DFT results

| Formula | Case | Theory | Remark | IR intensity per cell with the field normal to the surface [km/mol] |
|---|---|---|---|---|
| a-SiO2 surface at a coverage of 4.1 OH/nm² | band of the rock of CH3 bonded to N (mixed with the rock of CH3 bonded to C; rock of CH2 bonded to C and N; the lower in wavenumber of 2 such; 4 modes per cell) at the reacting site before the step (O)2Hf(NEtMe)2* + H2O → (O)2Hf(NEtMe)(OH)* + HNEtMe (earlier: Hf(NEtMe)4 binds at O-H and loses NEtMe as HNEtMe, then the grafted group loses NEtMe as HNEtMe to another O-H), lateral cell size 1.5 nm² | rev-vdW-DF2 | not checked against measurements; one small patch, and a learned potential made the glass | 11 |